First-principles data

1. Hf1 Pd2 Zn1 (space group P4/mmm): r2SCAN 5d-projected local density of states at the Fermi level per eV per hafnium atom 0.90, 4d-projected local density of states at the Fermi level per eV per palladium atom 0.27, 3d-projected local density of states at the Fermi level per eV per zinc atom 0.008
2. NiRh6Pd (space group C2/m): r2SCAN electron occupation of the 3d subshell per nickel atom 8.7, centre of gravity of the occupied Ni 3d states with respect to the Fermi energy -2.22 eV, electron occupation of the 4d subshell per rhodium atom 8.2, centre of gravity of the occupied Rh 4d states with respect to the Fermi energy -2.96 eV, electron occupation of the 4d subshell per palladium atom 9.1, centre of gravity of the occupied Pd 4d states with respect to the Fermi energy -3.46 eV
3. Ba3Cu2 (space group P4/mbm): r2SCAN lightness in the CIE L*a*b* color space 79, color coordinate a* -6, b* coordinate in CIELAB colour space 10, chroma C* 11
4. La8NSe4S3 (space group R-3m): r2SCAN+rVV10 T_lum (film thickness 10 nm) 81 %, width of the energy range where the principal components of Re ε differ in sign 0.00 eV, mean imaginary part of the interband dielectric function from 800 to 2500 nm 28
5. CrFe3B2 (space group Fmm2): r2SCAN unscreened free-electron (Drude) plasma energy 3.14 eV, lowest of the three principal unscreened plasma energies 2.66 eV, ħω of the lowest plasmon 10.94 eV, solar energy absorption of an opaque layer 41 %, T_lum (film thickness 10 nm) 15 %, width of the energy range where the principal components of Re ε differ in sign 0.00 eV
6. Am1 Cs1 O8 S2 (space group P-3): r2SCAN electron effective mass in the ab plane 46 m_0
7. Ba1 N3 Zr2 (space group Immm): r2SCAN abs(CQ) for Zr 10.2 MHz, highest nuclear quadrupole resonance frequency of zirconium 2.79 MHz
8. Ca1 F10 Fe2 (space group Pc): r2SCAN+U electron m* at 3° relative to the a axis 15 m_0, effective electron mass in the b direction 40 m_0
9. cupric tungstate (space group P-1): r2SCAN mean atomic volume 14.2 Å³ per atom
10. Cl3 Cs3 O8 S2 Sn2 (space group C2/m): r2SCAN modulus of rigidity 9.2 GPa, Young's modulus 24.0 GPa, Poisson's ratio ν 0.30, theoretical density 3.63 g/cm^3, B 18.8 GPa, AU 0.86
11. F4 Li1 V1 (space group P2_1/c): r2SCAN+U magnetic moment 0.33 μB/atom
12. Ba1 In2 Pt2 (space group C2/c): r2SCAN first-neighbor distance r(Pt–In) 2.67 Å, first-neighbor distance r(Ba–Pt) 3.38 Å
13. Cu1 Mg4 Zn2 (space group R-3m): r2SCAN mean Bader basin volume V_Bader of Mg 7.5 Å3, mean Bader basin volume V_Bader of Cu 25.4 Å3, mean Bader basin volume V_Bader of Zn 36.8 Å3
14. Fe1 Ga1 Ir1 Ta1 (space group F-43m): r2SCAN abs. cross section per particle volume (small sphere in water, 400–700 nm) 7.9 μm²/μm³, abs. cross section per particle volume (small sphere in water, 700–1350 nm) 4.5 μm²/μm³
15. Ag1 Cl9 K3 Ni2 (space group P-3m1): HSE06 calculated band gap 0.00 eV
16. Y1 Zn2 Zr2 (space group Cmcm): r2SCAN lightness in the CIE L*a*b* color space 79, color coordinate a* -2, b* coordinate in CIELAB colour space 0.00, chroma C* 2